| crystal | case | method | highest occupied level of the slab (before the step, relative to vacuum) [eV] | lowest unoccupied level of the slab (before the step, relative to vacuum) [eV] | change in the cell's outward dipole (at the transition state, from the surface before the step) [e Å] |
|---|---|---|---|---|---|
| α-cristobalite SiO<sub>2</sub>(101) surface with a coverage of 4.9 F/nm² | etch step (*O)2SiF2 + CF2(g) → (*O)SiF2-CF2-*O (CF2 inserting into the Si-O back bond; once the site has reacted with 1 HF), 1.63 nm² slab model | r2SCAN+rVV10 | -9.26 | -2.27 | 0.02 |